Simulation summary

According to r2SCAN+rVV10, hexagonal ZrNiSb in P63mc, no. 186 has a V/N of 18.1 A^3/atom.

At the GAM level, cubic Rh3Ir in Pm-3m, no. 221 (uniaxial strain ε = -1.5% along [001]) shows a V/N of 14.1 A^3/atom.

According to DFT (LDA), orthorhombic ordered PbGe0.25Sn0.75 in Cmm2, no. 35 has a V/N of 33.6 A^3/atom.

At the DFT-PBEsol level, triclinic CsSiS3 in P-1, no. 2 shows a V/N of 27.4 A^3/atom.